compound & space group & theory & result \\
\hline
KCsPoO3 & P-3m1 & r2SCAN shifted to the HSE06 gap & long-wavelength refractive index 1.81; high-frequency dielectric constant 3.27; index of refraction n for 589 nm light 1.85; long-wavelength birefringence 0.086; birefringence (λ = 589 nm) 0.101; Abbe number Vd 25 \\
Fr2NaCmBr6 & Fm-3m & r2SCAN+rVV10 shifted to the HSE06 gap & long-wavelength refractive index 1.75; high-frequency dielectric constant 3.06; index of refraction n for 589 nm light 1.78; Abbe number Vd 40; direct absorption edge (α = 1 μm⁻¹) 5.48 eV; theoretical absorption onset energy minus bandgap 0.14 eV \\